DFT results

According to r2SCAN+rVV10, K adatom on free-standing 1L 1H-WS2 with one V_W point defect (adsorption site, 80-atom periodic sheet) has an ε_HOMO relative to E_vac on the atom's side of -4.47 eV and an E_LUMO − E_vac (atom side) of -4.16 eV.
At the HSE06+rVV10 on r2SCAN+rVV10 geometries level, single Pb atom on freestanding pristine monolayer PtSe2 in the 1T phase (adsorption site, 48-atom periodic sheet) shows an ε_HOMO relative to E_vac on the atom's side of -4.74 eV and an E_LUMO − E_vac (atom side) of -4.04 eV.
According to r2SCAN+rVV10, one Re atom on suspended single-layer 1H-MoS2 with one O substituting for S on the upper side (at its adsorption site for approach from above, sheet supercell of 81 atoms) has an ε_HOMO relative to E_vac on the atom's side of -5.24 eV and an E_LUMO − E_vac (atom side) of -4.67 eV.
According to HSE06+rVV10 on r2SCAN+rVV10 geometries, one Mo atom on free-standing pristine monolayer 1H-WSe2, at 2% biaxial tension (where it lands, in a periodic sheet of 81 atoms) has an ε_HOMO relative to E_vac on the atom's side of -4.22 eV and an E_LUMO − E_vac (atom side) of -3.87 eV.
At the HSE06+rVV10 on r2SCAN+rVV10 geometries level, one Pb atom adsorbed on free-standing monolayer h-BN with a six-atom (one-ring) hole whose 6 rim atoms are each capped by one H (adsorption site, 72-atom periodic sheet) shows an ε_HOMO relative to E_vac on the atom's side of -4.08 eV and an E_LUMO − E_vac (atom side) of -2.19 eV.
According to HSE06+rVV10 on r2SCAN+rVV10 geometries, isolated Mn atom on a suspended pristine 1H-WS2 monolayer (adsorption site, 81-atom periodic sheet) has an ε_HOMO relative to E_vac on the atom's side of -4.03 eV and an E_LUMO − E_vac (atom side) of -3.69 eV.
At the r2SCAN+rVV10 level, one Nb atom on free-standing monolayer 1T-HfSe2 with one Se vacancy in the upper face (where it lands from above, in a periodic sheet of 47 atoms) shows an ε_HOMO relative to E_vac on the atom's side of -5.22 eV and an E_LUMO − E_vac (atom side) of -4.65 eV.
According to HSE06+rVV10 on r2SCAN+rVV10 geometries, Cu adatom on a free-standing 1T-PtSe2 monolayer containing a single top-layer Se vacancy (at its adsorption site for approach from above, sheet supercell of 47 atoms) has an ε_HOMO relative to E_vac on the atom's side of -5.23 eV and an E_LUMO − E_vac (atom side) of -4.60 eV.